Calculated properties

zinc-blende CdTe (F-43m), Cu_{Cd} defect, spin-polarized, total moment 1 μB at charge state 0 and 0 μB at charge state -1 / HSE06 (remark: from an extrapolated curve; such values missed their lab check) / reorganisation energy λ for q = 0, starting at the q = -1 equilibrium geometry: 0.10 eV / Huang–Rhys factor S for relaxation in charge state 0 from the geometry of charge state -1: 9.4
monoclinic (P21/c) HfO2 with Y on 12.5% of the cation sites and compensating vacancies on 3.12% of the O sites, clamped to the polar phase's (001) plane at -2% biaxial strain, in its own lowest orientation, one quasi-random Hf28Y4O62 cell / PBEsol (remark: not checked against measurements) / smallest pseudocubic lattice constant: 4.954 Å / middle pseudocubic lattice parameter: 5.134 Å / maximum pseudocubic lattice parameter: 5.383 Å
P63mc AlN containing 3.0×10²¹ cm⁻³ of Te_N substitutional defects (6.25% of N sites), periodically doped with neutral impurities, r2SCAN cell parameters from before doping, excluding SOC / r2SCAN (remark: not checked against measurements; the structure may be peculiar to so small a cell) / change in VBM energy due to doping, with the host atom cores as reference: 0.456 eV / Bloch spectral weight of the VB edge: 58 % / proportion of the VBM wavefunction residing on Te: 30 % / Ev(minority spin) − Ev(majority spin): 0.019 eV
C-type O₃Y₂, Cu_{Y} defect, Y site with O coordination number 6 and average bond distance 2.28 Å, supercell moment 2 μB for charge 0, 1 μB for charge -1, metastable atomic arrangement for charge -1 / HSE06 (remark: the host also self-traps holes; such energies were too low in their lab check) / vertical optical emission energy, defect to valence band, charge -1 before capture: 0.46 eV / E_abs for hole photoemission to the valence band from q = 0 (vertical): 2.77 eV